Compound & Space group & Method & Magnetic moment [μB per atom] \\
\hline
NiSc$_{4}$Zr & #123 & r2SCAN & 0.00 \\